Calculated properties

Within HSE06-D3(BJ)//r2SCAN+rVV10, bis(cyclopentadienyl)cobalt adsorbed on a full inhibitor layer of acetic acid (bound by AcOH + OH* → C2H3O2* + H2O; 0.7 per nm²) on methyl-terminated amorphous SiO2 with residual OH (2.8 Si-CH3 and 1.4 OH per nm²), a model of SiOCH (in-plane cell area 1.45 nm²) (remark: not checked against measurements; one patch of a glass that a learned potential made; the slab may have a lower form) is found to have a ΔE_ads for the molecularly adsorbed state (negative = stable) of -0.63 eV.